Simulation summary

## NbTi3Si2Ge2 in Pmmm, no. 47, uniaxial [001] strain of -1.5%
PBE results
density of states within about 0.2 eV of the Fermi level: 0.613 states/eV per atom
energy relative to the unstrained cell: 1.331 meV/atom
uniaxial stress, positive in tension: -1.923 GPa

## Zr2TiN2O in I4/mmm, no. 139
PBE results
density of states within about 0.2 eV of the Fermi level: 0.499 states/eV per atom